First-principles data

When Sr₂SnSe₄ (space group I4̄2d) is calculated with r2SCAN+rVV10, the E_f is -1.5 eV atom⁻¹.

We ran r2SCAN+rVV10 on SrV₂O₆ (space group C2/m) and found that its E_f is -2.8 eV atom⁻¹.

When MgPtAs (space group F4̄3m) is calculated with r2SCAN, the E_f is -0.7 eV atom⁻¹.

When ScReB₂ (space group Pnma) is calculated with PBE, the E_f is -0.7 eV atom⁻¹.

When MgZnNF (space group R3̄m) is calculated with r2SCAN, the E_f is -1.6 eV atom⁻¹.

When LiPbGaF₆ (space group P3̄1c) is calculated with r2SCAN, the E_f is -2.9 eV atom⁻¹.

In experiments on BaTiO3 (P4mm), the formation enthalpy is -1659.8 kJ/mol (298 K). When BaTiO₃ (space group C222₁) is calculated with r2SCAN, the E_f is -3.4 eV atom⁻¹.

We ran r2SCAN+rVV10 on Nb₉Pd (space group R3̄m) and found that its E_f is 0.0 eV atom⁻¹.